Simulation summary

With ωB97M-V/SMD//B3LYP-D4, we obtain for the second intermediate in the aqueous cleavage of the Ge-Si bond of Ge(OH)2-Si on an edge of a ten-atom cage cut from silicon and capped with H, as on a (100) face, with Si elsewhere (a cluster model of SiGe) by F⁻ (3 further explicit waters, etchant at 1 mol/L, associative path; at this point: with the bond broken and a new group on the center) an intrinsic atomic orbital partial charge on the central germanium atom of 1.37 e, an IAO charge q(Si) of the leaving atom of -0.42 e and a Wiberg bond index of the newly formed Ge–F bond of 0.60.
With ωB97M-V/SMD//B3LYP-D4, we obtain for the second intermediate in the aqueous oxidation of the Ge-Si bond of Ge(SiH3)3-SiH3 (a cluster model of SiGe) by H2O2 with NH3 (3 further explicit waters, etchant at 1 mol/L, its parts already together, multistep oxidation; at this point: with the bond broken and nothing in its place) an intrinsic atomic orbital partial charge on the central germanium atom of -0.62 e and an IAO charge q(Si) of the leaving atom of 1.01 e.
With ωB97M-V/SMD//B3LYP-D4, we obtain for the second intermediate formed when OH⁻ with N(CH3)4⁺ cleaves the Ge–Si bond of the SiGe cluster model GeH2(OH)–SiH3 in water (3 further explicit waters, etchant at 1 mol/L, its parts already together, associative path; at this point: with the bond broken and a new group on the center) an intrinsic atomic orbital partial charge on the central germanium atom of 1.15 e and an IAO charge q(Si) of the leaving atom of -0.29 e.